First-principles data

the Fe-Ni compound Fe4Ni3 in No. 139 (uniaxial [001] strain of -3.6%) was studied in GGA-PBEsol, where its maximum atom-resolved spin moment equals 2.397 μ_B, its energy relative to the unstrained structure equals 10.14 meV/atom and its uniaxial tensile stress (negative in compression) equals -7.516 GPa.